Calculated properties

compound & system & theory & shortest O-In bond length between adsorbate and surface [Å] & closest H···F hydrogen-bonding contact, adsorbate O-H as donor [Å] & largest Δr(O–H) upon adsorption [Å] & largest Δr(O–O) upon adsorption [Å] \\
\hline
H$_2$O$_2$* on bixbyite In$_2$O$_3$(111) fluorinated with 3.4 bridging F per nm² & molecularly adsorbed at 0.56 per nm² & r2SCAN+rVV10 & 2.26 & 1.58 & 0.034 & 0.006 \\